| formula | space group | case | theory | remark | net magnetization [μ_B/atom] |
|---|---|---|---|---|---|
| Co10TiAl | Imm2 | - | DFT (PBEsol) | - | 0.93 |
| tetragonal HfMn3P2 | No. 107 | at the lattice parameters of HfTi3P2 | hybrid DFT (HSE06) | - | 1.93 |
| hexagonal LaCo3Al2 | No. 191 | - | OFR2 | - | 0.18 |
| α-O | - | at 3 GPa | PBEsol+D3(BJ) | - | 1.00 |
| tetragonal TiAgCu | No. 107 | at the lattice parameters of ZrAgCu | hybrid DFT (HSE06) | - | 0.27 |
| orthorhombic TaVPt6 | No. 65 | - | TM | - | 0.11 |
| tetragonal Rb2CrH5 | No. 123 | - | r2SCAN+SOC | not the ground state | 0.38 |
| Ti2CoPb | F-43m | on the lattice of Ti2CoAl | WC | - | 0.69 |
| cubic TaTiFe4 | No. 216 | at the lattice parameters of HfTiFe4 | r2SCAN+rVV10 | doubtful | 1.23 |
| YFeAl2 | Cmcm | - | DFT (r2SCAN) | - | 0.53 |
| trigonal VPtS2Se2 | No. 156 | - | HSE06+D3(BJ) | - | 0.17 |
| orthorhombic TaCo5 | No. 65 | - | DFT (PBEsol) | - | 0.78 |
| trigonal Cs2CaMnBr6 | No. 164 | - | hybrid DFT (HSE06) | - | 0.50 |
| FeO | Cmc21 | on the lattice of MnO | DFT (r2SCAN) | - | 0.00 |
| orthorhombic Co4Mn3NiB4 | No. 38 | - | DFT (PBEsol) | - | 0.69 |
| RuCo5 | Cmmm | - | DFT-LDA | - | 1.06 |